First-principles data

With r2SCAN+rVV10, we obtain for Co1 Fe1 Nb2 Sb1 Sn1 (space group R3m) a calculated lowest direct bandgap of 0.96 eV.
Calculations on the (100) surface of PbIn8O8 (space group Fm-3m) with DFT (r2SCAN) yield a surface formation energy of 0.38 J/m^2.
With DFT (r2SCAN), we obtain for B1 N3 Zr4 (space group Pm-3m) a net magnetization of 0.00 Bohr magnetons per atom.
With r2SCAN+rVV10, we obtain for CuAlSi2N4 (space group Pc) a cell volume per atom of 9.8 Å3/atom.
Calculations on the (11-20) surface of Al7Si2P7 (space group R3m) with DFT (r2SCAN) yield a surface formation energy of 1.00 J/m^2.
With r2SCAN+U, we obtain for ferric arsenate (space group Cmmm) (temperature: 300) a relative weight of four-phonon processes in the scattering of heat-conducting phonons at room temperature (r2SCAN+U Boltzmann transport) of 6.2 % and a thermal-conductivity-weighted median phonon mean free path Λ$_{50}$ at room temperature (Boltzmann transport, r2SCAN with Hubbard U) of 42.5 nm.
With DFT (r2SCAN), we obtain for RhGe2 (space group Fm-3m) a root mean square Fermi velocity of 8.30 10⁵ m/s, a plasma energy along the a direction of 6.33 eV, a plasma frequency ω$_{p}$ along b of 6.33 eV and a plasma frequency for light polarized along c of 6.33 eV.
With DFT (r2SCAN), we obtain for Al6 Ca4 Ga6 Li1 (space group Im-3m) a cell volume per atom of 19.9 Å3/atom.
With Boltzmann equation in PET-OMat, on a structure that the potential relaxed and DFT didn't, we obtain for B6 Fe4 O13 (space group I-43m) (temperature: 300, grain: 20) an average lattice thermal conductivity at room temperature for a grain size of 20 nm (BTE, machine-learning potential) of 4.39 W/(m K).
With r2SCAN+rVV10, from the Fermi surface, we obtain for InSb2O6 (space group P-31m) an average plasma frequency ω$_{p}$ of 3.10 eV.
With DD-r2SCANH with spin-orbit coupling, we obtain for B1 Se3 W1 (space group R3m) a minimum direct energy gap less the fundamental gap with the dielectric-dependent hybrid DD-r²SCANH of 0.17 eV.
Calculations on Al1 As1 O5 Si1 (space group C2/m) with DFT (r2SCAN) yield a formation enthalpy of -2.50 eV per atom.
With HSEsol, we obtain for Rh1 Si1 Te1 (space group Pbca) a calculated energy gap of 0.87 eV.
With DFT (r2SCAN), we obtain for Cs2 Se4 Zn3 (space group Ibam) a net magnetization of 0.00 Bohr magnetons per atom.
Calculations on strontium nickelate (space group C2/m) (temperature: 300) with Boltzmann equation in PET-MAD, on a structure that the potential relaxed and DFT didn't yield a MLIP-BTE fraction of phonon thermal conductivity arising from intermode tunneling at room temperature of 19.74 %, a 4ph share of the total scattering rate of heat-carrying phonons at room temperature (phonon BTE with an ML potential) of 12.1 %, a phonon mean free path at 50% cumulative lattice thermal conductivity at room temperature (BTE, machine-learning potential) of 11.9 nm, a 300 K lattice thermal conductivity (LTC) along a from the Peierls–Boltzmann equation using a machine-learned potential of 1.78 W/(m K), a κ$_{L}$ along b at room temperature (BTE, MLIP) of 2.16 W/(m K) and a c-axis lattice thermal conductivity at room temperature from the Boltzmann transport equation with a machine-learned potential of 3.15 W/(m K).
Calculations on O34 Rh1 Ta13 (space group P-1) with G0W0 with the Bethe-Salpeter equation (from r2SCAN) yield a lowest direct exciton energy (G0W0+BSE) of 1.91 eV and a S$_{1}$ exciton binding energy on the G₀W₀ band structure of 1.28 eV.
With DFT (r2SCAN), we obtain for D03 TaW$_{3}$ a density ρ of 18.65 g/cc, a formation energy with respect to competing phases of 6 meV per atom, a cohesive energy E$_{c}$ of 8.06 eV per atom and a D(E$_{F}$) of 0.40 per eV per atom.
With DFT (r2SCAN), we obtain for the (101) facet of Al1 Au2 In1 Te4 (space group I-4) (remark: perhaps lowered by a distortion) a surface formation energy of 0.20 J/m^2.
With DFT (r2SCAN), we obtain for Dy3PbB (space group Pm-3m) (remark: 4f moments left out) a net magnetization of 0.00 Bohr magnetons per atom.
Calculations on Al4 Cd1 O8 Zn1 (space group F-43m) with DFT (r2SCAN) yield a cell volume per atom of 10.0 Å3/atom.
Calculations on IrB2 (space group Pmmn) with hybrid DFT (HSE06) yield a net magnetization of 0.00 Bohr magnetons per atom.
Calculations on ordered Cd$_{0.5}$Zn$_{0.5}$Te (space group R3m) (temperature: 600, bands: hse06, carriers: holes, doping: 19) with AMSET without the carriers' screening of phonons (r2SCAN's bands fitted to HSE06's, with spin-orbit coupling) yield an AMSET-calculated hole mobility μ$_{h}$ at 600 K of 27 cm2/V·s, an AMSET hole mobility along the second-best axis at 600 K of 33 cm2/V·s, a relative contribution of polar optical phonons to hole scattering in the pure crystal at 600 K of 94 %, a 1/τ$_{POP}$ (holes, pure crystal, 600 K) of 112.8 per ps, a hole mobility at p = 10¹⁹ cm⁻³ and 600 K (AMSET) of 22 cm2/V·s and an AMSET-predicted p-type electrical conductivity at a carrier density of 10¹⁹ cm⁻³ and T = 600 K of 35 S/cm.
Calculations on manganese monoboride (space group I4$_{1}$/amd) with DFT (r2SCAN) yield a rigidity modulus of 199 GPa and a Young's modulus E of 472 GPa.
With DFT (r2SCAN), we obtain for As3 B1 Cs4 O12 Sr4 (space group R3) a rigidity modulus of 12 GPa and a Young's modulus E of 32 GPa.